DFT results

crystal; case; method; remark; result
clean (110) surface of tungsten; "surface W atom (bonded to H and 10 W, and to Si of the adsorbate; 0.1 Å above the adsorbate-free surface's top heavy atom; one of 3 alike) beside reacted SiH2 (split into Si (on W) and 2 × H (on W)), coverage = 0.88/nm2"; RPBE ΔSCF on r²SCAN+rVV10 geometries; "its lab check passed, but had no case like this; other products may be lower"; "EB(W 4f7/2) (EF = 0, calibrated to one experimental line) 31.30 eV; binding energy offset of the tungsten 4f7/2 photoemission peak from the substrate's own peak -0.09 eV"
a-Al2O3 with W(110) top and bottom electrodes; "W atom (bonded to 2 O at 2.18 to 2.45 Å and 8 W at 2.72 to 3.19 Å; in the electrode's outer plane) in a stack"; LAK ΔSCF on r²SCAN geometries; "atoms' shifts narrowly missed their lab check; one small model of the interface; the stack has a lower, rebuilt form"; "W 4f7/2 core-electron binding energy (CEBE) from the Fermi level, with one-line calibration to experiment 31.42 eV; ΔEB(W 4f) relative to the mean line inside the electrode 0.25 eV"
amorphous SiO2 between W(110) electrodes with 1.8 more O per nm²; "W atom (bonded to 1 O at 2.02 Å and 10 W at 2.67 to 3.21 Å; bonded to the added O; 4.4 Å into the electrode from the electrode's other outer plane) at interstitial O (3.6 Å into the electrode from the electrode's outer plane) in a stack"; r²SCAN ΔSCF; "atoms' shifts narrowly missed their lab check; one small model of the interface; the stack has a lower, rebuilt form"; "W 4f7/2 core-electron binding energy (CEBE) from the Fermi level, with one-line calibration to experiment 31.30 eV; W 4f XPS chemical shift from the mean line of the electrode interior in the defect-free stack 0.20 eV"
m-HfO2(010) sandwiched by W(110) electrodes; "W atom (bonded to 1 O at 2.31 Å and 10 W at 2.58 to 3.25 Å; bonded to the added O; 2.2 Å into the electrode from the electrode's outer plane) at interstitial O (2.5 Å into the electrode from the electrode's outer plane) in a stack"; PBEsol ΔSCF on r²SCAN geometries; "atoms' shifts narrowly missed their lab check; one small model of the interface"; "W 4f7/2 core-electron binding energy (CEBE) from the Fermi level, with one-line calibration to experiment 31.37 eV; W 4f XPS chemical shift from the mean line of the electrode interior in the defect-free stack 0.28 eV; initial-state contribution to the W 4f core-level shift relative to the mean line position inside the electrode without the defect 0.32 eV; W 4f final-state shift vs. the mean peak position in the electrode interior in the absence of the defect -0.04 eV"
orthorhombic Hf0.5Zr0.5O2 between W(001) electrodes with 6.0 more O per nm²; "W atom (bonded to 2 O at 2.07 to 2.20 Å and 6 W at 2.52 to 3.19 Å; 2.1 Å from the defect's centre; in the electrode's outer plane that the polarization points away from) at an O vacancy (1.4 Å outside the electrode's outer plane that the polarization points away from) in a stack"; PBEsol ΔSCF on r²SCAN geometries; "atoms' shifts narrowly missed their lab check; one small model of the interface; the stack has a lower, rebuilt form; atoms move off their sites; the defect has rebonded away from its first site"; "W 4f7/2 core-electron binding energy (CEBE) from the Fermi level, with one-line calibration to experiment 31.39 eV; W 4f XPS chemical shift from the mean line of the electrode interior in the defect-free stack 0.34 eV; initial-state contribution to the W 4f core-level shift relative to the mean line position inside the electrode without the defect 0.51 eV; W 4f final-state shift vs. the mean peak position in the electrode interior in the absence of the defect -0.17 eV"
(111)-oriented CoSi2 with a bare surface ending in the atomic planes Si, Co, Si; W atom (bonded to O and 4 Cl, and to Si and Co of the surface) of intact adsorbed WOCl4, coverage = 0.91/nm2; RPBE ΔSCF on r²SCAN+rVV10 geometries; "its lab check passed, but had no case like this; partly dissociated, with a bond stretched by over 18%; its calibration, in a metal, may not carry over; at best metastable, as a reacted form is lower; less sure for a transition metal in a compound"; EB(W 4f7/2) (EF = 0, calibrated to one experimental line) 32.32 eV
clean (110) surface of molybdenum; W atom (bonded to O and 4 Cl, and to 4 Mo of the surface) of intact adsorbed WOCl4, coverage = 0.89/nm2; r²SCAN ΔSCF on r²SCAN+rVV10 geometries; "its lab check passed, but had no case like this; partly dissociated, with a bond stretched by over 18%; its calibration, in a metal, may not carry over; at best metastable, as a reacted form is lower; less sure for a transition metal in a compound"; EB(W 4f7/2) (EF = 0, calibrated to one experimental line) 31.77 eV
bare Ge(100), with buckled dimers (p(2×2)); "W atom (in C5O5W; bonded to 5 C, and to Ge of the surface) of reacted W(CO)6 (split into C5O5W (on Ge) and CO (on Ge)), coverage 0.78 per nm²"; HSE06 ΔSCF on r²SCAN+rVV10 geometries; "its lab check passed, but had no case like this; its calibration, in a metal, may not carry over; other products may be lower; less sure for a transition metal in a compound"; BE(W 4f7/2) relative to E_vac of the surface prior to adsorption (single-line experimental calibration) 35.63 eV